Calculated properties

1. Y4Ga2O9(20-1) (P2_1/c, #14): DFT-r2SCAN adsorption energy of intact H2 (r²SCAN) -0.24 eV